{"compound": "beta-Ga2O3", "system": "C(O)–H(i), on the O site with 3 Ga neighbours at a mean 1.91 Å, net spin 1 μB at charge 0 and 0 μB at charge -1", "method": "DD-r²SCAN + one-dimensional multiphonon theory with HSE06 coupling", "remark": "one charge is never the lowest (negative U); other routes probably dominate; depends on where the coupling is taken; such values missed their lab check badly, and real capture can be far faster", "direct multiphonon capture cross-section at 300 K (electron capture at charge 0) [cm²]": 7.5e-21}
{"compound": "rhombohedral LaAlO3", "space_group": "R-3c", "system": "Co on Al's site, net spin 1 μB at charge +1 and 0 μB at charge 0", "method": "DD-r²SCAN + one-dimensional multiphonon theory with HSE06 coupling", "remark": "a lower electronic state was found; other routes probably dominate; such values missed their lab check badly, and real capture can be far faster", "direct multiphonon capture cross-section at 300 K (hole capture at charge 0) [cm²]": 3.8e-18}